Compound  Symmetry  Case  Theory  Remark  Result
ZnO  -  Pt_Zn, charge -1, spin 1/2, about Cs symmetry, nucleus: Zn with 4 O at 1.96 to 1.97 Å, 5.02 Å from the atom with the most spin  DD-PBE0 on HSE06 geometries  the isotropic part lacks core polarization  ⁶⁷Zn Fermi contact parameter a 6.63 MHz; axial hyperfine parameter b(⁶⁷Zn) (where A∥ = a + 2b) 0.52 MHz
aqueous HO2⁻ etch step that breaks the Si-O bond of the SiO2 model cluster Si(OSiH3)(OH)2-OH but not the etchant's O-O bond  -  3 further explicit waters, etchant at 1 mol/L, associative path  PBE0-D3(BJ)/SMD//B3LYP-D4  this method missed its lab check; the change with temperature is unreliable  log₁₀(k_TST/s⁻¹) per bond (80 °C, [etchant] = 1 M) 1.3
HF adsorbate on the Si-terminated (011) surface of IrSi (axis setting b < a < c) precovered with 5.1 F atoms per nm²  -  1.57 nm² cell  rev-vdW-DF2  this method missed its lab check on clean surfaces  binding energy to the surface (negative if bound) -0.32 eV; shift in adsorption energy vs. the clean surface (positive if weaker) 0.01 eV
monoclinic HfO2  -  v_O–v_Hf center, on the O site with 3 Hf neighbours at a mean 2.08 Å, net spin 2 μB at charge +2 and 1 μB at charge +1  HSE06  from an extrapolated curve; such values missed their lab check  ΔE_rel at q = +2, initial geometry q = +1 1.17 eV; SHR in charge state +2, from the geometry of charge state +1 35
clean TiN(100)  -  ordered monolayer of the phosphonic acid C7H9O3P (R-PO(OH)2 → RPO3H* + ½ H2, R = benzyl), 3.74 molecules per nm², 1 per cell  rev-vdW-DF2  not checked against measurements  energy change per molecule on reaction of the gas with the uncoated surface (negative if energy is released) -3.46 eV; reaction energy per unit area relative to the uncoated surface and gas-phase molecules (negative = favorable) -12.9 eV/nm²; bare-surface work function Φ0 3.20 eV
Ni  Fm-3m  free-standing 1.2 nm thick (111) film, 6 atomic layers  r2SCAN on rescaled PBEsol geometries  this method missed its lab check on elements' work functions  work function Φ 4.88 eV
a-InZnO (In:Zn = 1:1)  -  O atom (bonded to 3 In and 1 Zn; 3.03 Å from the defect) at an O vacancy (charge 0; the missing O was bonded to 2 In and 2 Zn; nearest metals In at 1.7 Å, In at 2.0 Å, Zn at 2.1 Å, Zn at 2.5 Å and In at 3.6 Å)  r2SCAN  such values missed their lab check; a learned potential made the glass  ¹⁷O quadrupole coupling constant (C_Q) 2.37 MHz; EFG asymmetry parameter η 0.06
ZrN  Fm-3m, cubic  freestanding 2.98-nm-thick (100)-oriented thin film, 13 atomic layers  r2SCAN  this method missed its lab check on elements' work functions  work function Φ 2.13 eV